Simulation summary

Compound & Symmetry & measured & Method & Calculated E$_{g}$^SOC [eV] \\
\hline
AgAuSe2 & C2/m & - & HSE06 & 0.00 \\
Pd$_{2}$ZrBaSb$_{2}$ & P$\bar{3}$m1, trigonal & - & HSE06 & 0.00 \\
Ba2Ir2Al3 & C2/m & - & r2SCAN & 0.00 \\
FeBa$_{3}$Sb$_{2}$O$_{6}$ & C2/m, monoclinic & - & r²SCAN+U & 0.00 \\
Ir$_{3}$ScSi$_{7}$ & R$\bar{3}$c, rhombohedral & - & HSE06 & 0.00 \\
WCrSi4 & C2/m & - & r2SCAN & 0.00 \\
Pt$_{3}$NiY$_{4}$ & Pmm2, orthorhombic & - & r2SCAN & 0.00 \\
SnZn$_{6}$Ca$_{12}$ & Im$\bar{3}$, cubic & - & r2SCAN & 0.00 \\
Al$_{3}$Au$_{2}$Ti$_{3}$ & Pmmm, orthorhombic & - & r2SCAN & 0.00 \\
BaPt2InSn & P21/m & - & r2SCAN & 0.00 \\
Te & Pnnm & Te (hexagonal, P3121): band gap 0.32 eV (electrical conductivity) & HSE06 & 0.00 \\
Hf2MnRh & P4/mmm & - & r2SCAN & 0.00 \\
Cu$_{2}$Ba$_{3}$Sb$_{4}$ & C2/m, monoclinic & - & HSE06 & 0.00 \\
Ta$_{2}$SeS$_{2}$ & P2$_{1}$/m, monoclinic & - & r2SCAN & 0.00 \\
IrYC$_{2}$ & Amm2, orthorhombic & - & r2SCAN & 0.00 \\
VCoPt6 & P4/mmm & - & r2SCAN & 0.00 \\